First-principles data

## Cl elimination from adsorbed SiH₂Cl₂ to adsorbed SiH₂Cl on Si-terminated PtSi(011) (lattice axes b < a < c) carrying 17.7 Pt/nm², simulation cell of 1.58 nm² in the surface plane
harmonic transition-state theory on optB88-vdW//rev-vdW-DF2 results
remark: the same calculation in rev-vdW-DF2 missed its lab check on clean surfaces' barriers; the path may rise further; only an estimate, as no saddle converged; further bonds break past the saddle
log10 of the reactive sticking coefficient at 300 °C: 0.0

## Hf in place of one Si atom in the top plane of the Si/Ti-terminated Ti5Si3(0001) surface
RPBE on rescaled rev-vdW-DF2 geometries results
remark: the same calculation in rev-vdW-DF2 missed its lab check on pure metals
ΔE_sub (Hf from Hf(s), Si to Si(s)): 2.78 eV
segregation energy relative to the equivalent site 5.1 Å below the surface (negative if this site is favored): -1.03 eV